Calculated properties

Task: estimate the r2SCAN result for the In_Si-Zn_Si associate in diamond cubic silicon (net charge -1 e) (remark: such values missed their lab check; one k-point can split like atoms by about 0.3 eV; the frozen core may make Si's shifts 10 to 20% too large).
Answer: initial-state contribution to the Si 2p XPS binding-energy shift from the pristine crystal, averaged over 3 atoms 2.9 Å from the defect centre -0.78 eV, initial-state contribution to the Si 2p XPS binding-energy shift from the pristine crystal, averaged over 3 atoms 3.2 Å from the defect centre -0.54 eV, initial-state contribution to the Si 2p XPS binding-energy shift from the pristine crystal, averaged over 2 atoms 4.0 Å from the defect centre -0.36 eV, initial-state contribution to the Si 2p XPS binding-energy shift from the pristine crystal, averaged over 3 atoms 4.7 Å from the defect centre -0.22 eV and initial-state contribution to the Si 2p XPS binding-energy shift from the pristine crystal, averaged over 3 atoms 5.0 Å from the defect centre -0.13 eV